Q: What does DFT-HSE06 give for PdCoSi4 (R-3m, no. 166) (at the lattice parameters of RuPdSi4)?
A: The density of states within about 0.2 eV of the Fermi level is 0.151 states/eV per atom.

Q: What does DFT-PBEsol give for Mn3Sr2Sb2O2 (I4/mmm, no. 139) (magnetic ordering: ferromagnetic)?
A: The energy of formation is -1.14 eV/atom.

Q: What does r2SCAN+D3(BJ) give for GeH4 (I-43m) (remark: doubtful)?
A: The hole mass (harmonic mean over directions) is 1.139 m_e.

Task: estimate the DFT-HSE06 result for NbScCa2O6 (Fm-3m, no. 225).
Answer: density 4.079 g/cm³, mean distance to the nearest neighbour 2.137 Å, lattice constant a 7.996 Å and mean distance from the Nb site to its 6 nearest neighbours 1.953 Å